| Crystal | Space group | Case | Method | Remark | Substitution energy [eV] |
|---|---|---|---|---|---|
| Ga4TeSe2S | P3m1, #156 | Sb replacing S, sublattice concentration 1/4 | r2SCAN+D3(BJ) | doubtful | 1.94 |
| Al5W | P6_322, #182 | Ba replacing W, sublattice concentration 1/8 | GGA-PBEsol | - | 5.16 |
| W2Ba3O9 | R-3c, #167 | Sb replacing W, sublattice concentration 1/4 | r²SCAN | - | 6.13 |
| AuPdPt2Mg4 | R-3m, #166 | Ga replacing Pt, sublattice concentration 1/8 | r²SCAN | - | 1.40 |
| Ni2Pt3CoSi6 | P4mm, #99 | Li replacing Ni (site 1 of 2), sublattice concentration 1/8 | r²SCAN | - | 1.52 |
| hexagonal SnFe3 | - | In replacing Fe, sublattice concentration 1/18 | HSE | doubtful: it includes the strain energy of another functional's geometry | 0.75 |
| Al6Cu2CoIr | P3m1, #156 | Pt replacing Ir, sublattice concentration 1/4 | HSE | - | -0.32 |
| ordered In0.75Al0.25As | R-3m, #166 | Sb replacing In (site 2 of 2), sublattice concentration 1/12 | DFT-LDA | doubtful: it includes the strain energy of another functional's geometry | 0.22 |
| In2BaO4 | P2_1/m, #11 | Tl replacing In (site 1 of 2), sublattice concentration 1/8 | r²SCAN | - | 2.63 |
| GaTi2N | P6_3/mmc, #194 | Ta replacing Ti, sublattice concentration 1/16 | r2SCAN+D3(BJ) | - | 1.14 |
| Sn3Au4Ba2Sb | C222, #21 | Ca replacing Ba, sublattice concentration 1/6 | HSE | - | 0.77 |
| Ba4SiCl4 | C2/m | La substituting for Ba (next to 4 Cl and 2 Si), 1 in 12 | SevenNet-l3i5 (machine-learned potential) | doubtful: it relaxed to a cell whose proportions differ from the given one's by over 8% | -0.21 |
| ordered Ga0.6Al0.4P | C2, #5 | Si replacing P (site 3 of 3), sublattice concentration 1/15 | HSE | doubtful: the run may have ended in a false, metastable or unconverged electronic or spin state | 2.69 |
| Mo3Zr3N4 | R32, #155 | Hf replacing Zr, sublattice concentration 1/12 | r²SCAN | - | 0.11 |
| Hg3CdSTe3 | Pmm2, #25 | Ga replacing Cd, sublattice concentration 1/4 | HSE | doubtful: it includes the strain energy of another functional's geometry | 0.78 |
| Ge2ZrF8 | C2/m, #12 | O replacing F (site 3 of 3), sublattice concentration 1/32 | r²SCAN | doubtful: it includes the strain energy of another functional's geometry | 1.88 |
| AgPd5Si | P4/mmm, #123 | Ni replacing Pd (12-fold site), sublattice concentration 1/20 | r²SCAN | - | 0.92 |
| 2H-NbSe2 | P63/mmc | W substituting for Nb, 1 in 8 | r2SCAN+rVV10 | - | 1.15 |
| GaAuS2 | R-3m, #166 | N replacing S, sublattice concentration 1/14 | GGA-PBEsol | - | 2.20 |
| Hf3C2Si | P63/mmc | Nb substituting for Hf (3-fold site), 1 in 18 | GGA-PBEsol | - | 0.54 |
| In3Pd2 | P-3m1, #164 | Pb replacing In (6-fold site), sublattice concentration 1/18 | HSE | - | 0.86 |
| trititanium aluminide | P6_3/mmc, #194 | Cu replacing Al, sublattice concentration 1/12 | r²SCAN | doubtful: the cells may be in different spin or electronic states, so their differences needn't come from the stated change | 1.34 |
| GeSiC3 | Cm, #8 | B replacing C (site 6 of 6), sublattice concentration 1/18 | r²SCAN | - | -2.50 |
| Al2Sc6O | Fm-3m, #225 | C replacing O, sublattice concentration 1/4 | DFT-LDA | doubtful: it includes the strain energy of another functional's geometry | 5.11 |